compound; system; functional; remark; optical effective mass along a of the undoped host in the rigid-band approximation at the same electron concentration [mₑ]; m*_opt along b (rigid-band model of the undoped host at the same electron density) [mₑ]; cc component of the optical mass tensor for undoped host bands rigidly filled to the same electron density [mₑ]
MgZnO2 (Pmc21) with Ga on 12.5% of the Mg sites (2.6×10²¹ cm⁻³); ordered alloy, periodic array of neutral dopants, at the undoped r2SCAN lattice, no spin-orbit coupling; r2SCAN; the same calculation in HSE06 missed its lab check; 0.591; 0.612; 0.599